Simulation summary

We ran r²SCAN-D4//ωB97X-D3(BJ) on the gas-phase dissociative ionization e⁻ + HfCpH3 → HfH3⁺ + Cp + 2 e⁻ (remark: not checked against measurements) and found that its thermochemical onset at 0 K is 12.23 eV.
We ran PBEsol (partly with r²SCAN force constants) + T-matrix and Boltzmann transport on Co on Si's site in diamond cubic Si [Fd-3m] (charge +1, no free-carrier scattering) (remark: the same calculation in r2SCAN missed its lab check on dopants that give free carriers; from a small supercell, whose images affect the defect strongly; sensitive to a small gap between the defect's levels) and found that its n_defect for a 10% reduction in κ_L at 300 K is 7.5e+18 cm⁻³ and its n_defect for a 50% reduction in κ_L at 300 K is 1.5e+20 cm⁻³.
When Al-doped tetragonal HfO₂ (P42/nmc, 6.25% cation substitution, 1.56% of O sites vacant for charge compensation) with dopants sequentially filling adjacent cation planes perpendicular to the b axis of the polar phase (σ = 0, Hf₃₀Al₂O₆₃ supercell) is calculated with HSE06 on r²SCAN+rVV10 geometries (remark: not checked against measurements), the theoretical bandgap energy (counting any defect levels) is 6.1 eV.
When the reaction Si2H6* → SiH3SiH2* + H* on Rh(111) precovered with 9.9 Si per nm² (1.01 nm² cell) is calculated with RPBE//rev-vdW-DF2 (remark: not checked against measurements), the reaction energy at infinite separation of the adsorbed species is -1.00 eV.